Simulation summary

| Formula | Space group | Case | Functional | Remark | Formation energy [eV] |
|---|---|---|---|---|---|
| orthorhombic SiO2 | Fddd, No. 70 | neutral V_O defect (site 2 of 2), 36-atom host supercell, Si-rich regime | DFT (r2SCAN) | doubtful: it includes the strain energy of another functional's geometry | 1.4 |